compound, system, theory, remark, "kinetic energy left in the outward centre-of-mass motion of HF once free of the surface, estimated for a recoil of 2.617 eV [eV]"
"surface of amorphous HfO2, initially bare, with 10.0 HF per nm² added", "recoil ejection of HF from the surface, center-of-mass impulse on HF along the outward normal, with its F atom 1.84 Å below the highest atom and 1 F-Hf bond to the substrate, cell area 1.19 nm², T = 0 K", r2SCAN molecular dynamics, not checked against measurements; a learned potential made the glass, 1.15